When a single Cu adatom on Cu(100) with 25% of the surface-layer atoms replaced by Ag is calculated with transition-state theory on PBEsol with r2SCAN+rVV10's prefactor (remark: not checked against measurements; the added element's arrangement is assumed; the prefactor is assumed, and may be tenfold off), the Γex per path for adatom exchange with a surface atom at 25 °C is 460 s⁻¹, the Γex per path for adatom exchange with a surface atom at 100 °C is 48000 s⁻¹, the Γex per path for adatom exchange with a surface atom at 250 °C is 9.6e+06 s⁻¹ and the Γex per path for adatom exchange with a surface atom at 400 °C is 1.8e+08 s⁻¹.
When a Co monomer on Mo(100) is calculated with transition-state theory on PBEsol (remark: the same calculation in r2SCAN+rVV10 missed its lab check on barriers; functionals disagree on its spin; the prefactor is assumed, and may be tenfold off), the Γex per path for adatom exchange with a surface atom at 25 °C is 4.6e-06 s⁻¹, the Γex per path for adatom exchange with a surface atom at 100 °C is 0.018 s⁻¹, the Γex per path for adatom exchange with a surface atom at 250 °C is 230 s⁻¹ and the Γex per path for adatom exchange with a surface atom at 400 °C is 42000 s⁻¹.
We ran transition-state theory on PBEsol with r2SCAN+rVV10's prefactor on a single Cu adatom on one layer of pseudomorphic Ag on W(110) (remark: not checked against measurements; the clean slab's structure differs between functionals; the added element's arrangement is assumed; the prefactor is assumed, and may be tenfold off) and found that its Γex per path for adatom exchange with a surface atom at 25 °C is 0.00050 s⁻¹, its Γex per path for adatom exchange with a surface atom at 100 °C is 0.70 s⁻¹, its Γex per path for adatom exchange with a surface atom at 250 °C is 2700 s⁻¹ and its Γex per path for adatom exchange with a surface atom at 400 °C is 260000 s⁻¹.